Calculated properties

r²SCAN, from the Fermi surface predicts that AlB2-type HfB2 [P6/mmm, hexagonal] has a mean plasma frequency of 4.86 eV. r²SCAN+rVV10 predicts that Ba3AlSb3 [Cmce] has a net moment of 0.00 μB/atom. DFT-HSE06 gives Sc2GeTe4 [R-3m, rhombohedral] an energy of formation of -0.98 eV/atom. perturbation theory (r²SCAN) predicts that SrAg2GeS4 [I222] has an electronic permittivity, as AMSET was given it of 6.1. DFT-r2SCAN predicts that the (51-2) surface plane of AlCdCuS3 [Cm, monoclinic] has a surface energy of 0.56 J/m2. DFT-r2SCAN predicts that the (112) surface plane of ZnFe3 [Cmmm, orthorhombic] has a work function of 4.74 eV. DFT-r2SCAN gives the (213) surface plane of Si2BP [I-42d, tetragonal] (remark: may be polar) a surface energy of 1.85 J/m2. DFT-HSE06 gives HfIn2S3 [P21/m, monoclinic] a calculated band gap of 0.41 eV. DFT-r2SCAN gives TlTi3 [I4/mmm, tetragonal] a bulk modulus of 107 GPa. r²SCAN+rVV10 gives InBi4Se7 [P-3m1, trigonal] a width of the hyperbolic range of photon energy of 0.00 eV, a chroma C* of 8, a lightness L* of 74, a redness a* of 0.00, a yellowness b* of -8 and a least plasma energy over polarisations of 0.64 eV. DFT-r2SCAN gives AgCuSr6 [P-31c, trigonal] a phonon-limited resistivity at 300 K along the best direction in r2SCAN of 62.61 μΩ cm. DFT-HSE06 gives Sn4GeTe4Se [R3m] a calculated band gap of 0.35 eV. DFT-r2SCAN predicts that the (01-12) surface plane of Al15Mg2La2 [R-3m, rhombohedral] has a work function of 3.86 eV. Boltzmann equation in r²SCAN gives chalcopyrite GaAgSe2 a share of the lattice thermal conductivity that is tunnelling between modes at 300 K by the Boltzmann equation in r2SCAN of 15.07 %, a ratio of the best direction's lattice thermal conductivity to the worst's at 300 K by the Boltzmann equation in r2SCAN of 1.14, a lattice thermal conductivity in its worst direction at 300 K by the Boltzmann equation in r2SCAN of 0.75 W/(m K), a mean width of the phonons, as a share of their frequency, at 300 K by the Boltzmann equation in r2SCAN of 5.08 % and a mean lattice thermal conductivity at 300 K by the Boltzmann equation in r2SCAN of 0.82 W/(m K). In the lab, GaAgSe2 (I-42d) shows a thermal conductivity of 0.011 W/(cm K) (chalcopyrite, single crystal). DFT-r2SCAN gives GaZn2LiS4 [I-42m, tetragonal] a lattice thermal conductivity along a at 300 K by the Boltzmann equation in r2SCAN of 15.07 W/(m K), a lattice thermal conductivity along b at 300 K by the Boltzmann equation in r2SCAN of 15.07 W/(m K), a lattice thermal conductivity along c at 300 K by the Boltzmann equation in r2SCAN of 16.40 W/(m K), a free path beyond which half of the heat is carried at 300 K by the Boltzmann equation in r2SCAN of 204.4 nm, a mean lattice thermal conductivity with one isotope of each element at 300 K by the Boltzmann equation in r2SCAN of 16.08 W/(m K) and a share of the heat-carrying phonons' scattering that is by four-phonon collisions at 300 K by the Boltzmann equation in r2SCAN of 9.9 %. r²SCANh, of the electrons alone, at long wavelengths gives CaGa2O4 [P21/c] a birefringence of 0.051 and a refractive index of 1.767. As measured, CaGa2O4 (phase not stated) has a refractive index of 1.778 (at 589 nm, greatest principal value). r²SCAN, intrinsic part, bands filled at 300 K gives GaTa3C [Cmcm, orthorhombic] a spin Hall conductivity in r2SCAN with the spin along its own flow of 149 ħ/e S/cm and a spin Hall conductivity in r2SCAN of -1166 ħ/e S/cm. DFT-r2SCAN gives the (001) surface plane of Al7ScN8 [Cm, monoclinic] a surface energy of 2.05 J/m2. r²SCAN+U gives Cr2GeSeO8 [Cmmm, orthorhombic] a largest atomic moment of 2.33 μB, a magnetisation of 0.00 T and a lead of parallel spins over the best other order of -46 meV per magnetic atom. r²SCAN+rVV10 gives Nb5Li2C3 [R-3m, rhombohedral] a shear modulus of 34 GPa and a Young's modulus of 90 GPa. DFT-r2SCAN gives Zn3Ni12Hf [P4/mmm, tetragonal] (remark: the magnetic order is undecided) a largest atomic moment of 0.58 μB, a magnetisation of 0.28 T, a size of the spin polarisation at Fermi level of 66 % and a lead of parallel spins over the best other order of 1 meV per magnetic atom. DFT-r2SCAN predicts that ReTiSi [P-62m, hexagonal] has a net moment of 0.00 μB/atom. HSE06, as a correction to r²SCAN gives the (110) surface plane of chalcopyrite SnMgP2 (remark: about 0.4 eV less on a face of like energy) an ionisation energy by HSE06 of 5.84 eV and an electron affinity by HSE06 of 3.72 eV. Meep, on r²SCAN with the gap of HSE06 gives CaBa2O3 [P-3m1, trigonal] an efficiency of a flat lens's zone at 365 nm of 58.1 %. r²SCAN+rVV10 gives ZnCaSr [P4/nmm, tetragonal] a density of 3.23 g/cm³, an energy above competing phases of 24 meV/atom, a cohesive energy of 2.08 eV/atom and a states at Fermi level of 0.85 per eV per atom. DFT-r2SCAN predicts that Pd2LaO4 [I41/a, tetragonal] has a density of 7.61 g/cm³, an energy above competing phases of -33 meV/atom, a cohesive energy of 5.11 eV/atom and a states at Fermi level of 0.54 per eV per atom. DFT-r2SCAN gives the (100) surface plane of In3AgZr4 [I4/mmm, tetragonal] a surface energy of 1.41 J/m2. linear response in r²SCAN predicts that AlNbTiC [P-3m1, trigonal] has an electron-phonon coupling λ of 0.20. DFT-PBEsol gives SnZrO4 [Cmmm, orthorhombic] a volume of 12.5 Å³/atom. Boltzmann equation in r²SCAN+rVV10 gives In2CuLiSe4 [I-4, tetragonal] a share of the lattice thermal conductivity that is tunnelling between modes at 300 K by the Boltzmann equation in r2SCAN of 1.23 %, a ratio of the best direction's lattice thermal conductivity to the worst's at 300 K by the Boltzmann equation in r2SCAN of 1.07, a lattice thermal conductivity in its worst direction at 300 K by the Boltzmann equation in r2SCAN of 5.56 W/(m K), a mean width of the phonons, as a share of their frequency, in r2SCAN with dispersion forces at 300 K of 1.6 % and a mean lattice thermal conductivity at 300 K by the Boltzmann equation in r2SCAN of 5.69 W/(m K). DFT-r2SCAN gives CaMg8Al4 [I4/mmm] a volume of 21.5 Å³/atom. r²SCAN, from the optical spectrum predicts that In2MgY3 [P-3m1, trigonal] has a plasma energy of the free electrons of 2.34 eV.